When ThBi2 [P4/nmm] is calculated with PET-OMat-S (machine-learned potential) (remark: without LO-TO splitting), the highest Γ-point phonon frequency is 108 cm-1.

When ZrMoN$_{2}$ [No. 166] is calculated with PET-OMAD-S (machine-learned potential) (remark: without LO-TO splitting), the highest Γ-point phonon frequency is 558 cm-1.

When SnSi7 [P-43m] (+0.5% biaxial strain in the (001) plane) is calculated with PET-OMAD-S (machine-learned potential) (remark: without LO-TO splitting), the highest Γ-point phonon frequency is 474 cm-1.

We ran MACE-MPA-0 (machine-learned potential) on PbLa$_{3}$As$_{3}$S [No. 187] (remark: without LO-TO splitting) and found that its highest Γ-point phonon frequency is 263 cm-1.

When In$_{2}$GaAsSb$_{2}$ [No. 6] is calculated with PET-MAD-S 1.6 (machine-learned potential) (remark: without LO-TO splitting), the highest Γ-point phonon frequency is 219 cm-1.

When Bi$_{2}$InGaO$_{6}$ [No. 187] is calculated with DFT (PBE) (remark: without LO-TO splitting), the highest Γ-point phonon frequency is 637 cm-1.

We ran GFN1-xTB (tight binding) on B$_{2}$NAs [No. 187] (remark: doubtful: it relaxed to a cell whose proportions differ from the given one's by over 8%; without LO-TO splitting) and found that its highest Γ-point phonon frequency is 1300 cm-1.

We ran DFT (PBE) on NaSbS2 [R-3m] (remark: doubtful; without LO-TO splitting) and found that its highest Γ-point phonon frequency is 247 cm-1.

When SnGeO$_{4}$ [No. 65] ((001)-plane biaxial strain: +1%) is calculated with rigid-ion Morse (force field) (remark: without LO-TO splitting), the highest Γ-point phonon frequency is 894 cm-1.

When AgOsCa$_{2}$O$_{6}$ [No. 225] is calculated with MACE-MPA-0 (machine-learned potential) (remark: without LO-TO splitting), the highest Γ-point phonon frequency is 699 cm-1.

When MgLi2 [Fd-3m] is calculated with DFT (PBEsol) (remark: without LO-TO splitting), the highest Γ-point phonon frequency is 498 cm-1.

When CuH [No. 186] ((10$\bar{1}$0)-plane biaxial strain: +2%) is calculated with DFT (PBE) (remark: without LO-TO splitting), the highest Γ-point phonon frequency is 1140 cm-1.

When ScGaAl2N4 [Pm] (+4.5% biaxial strain in the (010) plane) is calculated with DFT (PBEsol) (remark: without LO-TO splitting), the highest Γ-point phonon frequency is 672 cm-1.

When Mg3SnO4 [Cmmm] is calculated with DFT (PBE) (remark: without LO-TO splitting), the highest Γ-point phonon frequency is 536 cm-1.

We ran MACE-MPA-0 (machine-learned potential) on Ti$_{8}$Si$_{5}$Ge$_{3}$ [No. 12] (remark: doubtful; without LO-TO splitting) and found that its highest Γ-point phonon frequency is 372 cm-1.

We ran MACE-MPA-0 (machine-learned potential) on Zr$_{3}$Ta$_{5}$C$_{8}$ [No. 166] (remark: without LO-TO splitting) and found that its highest Γ-point phonon frequency is 686 cm-1.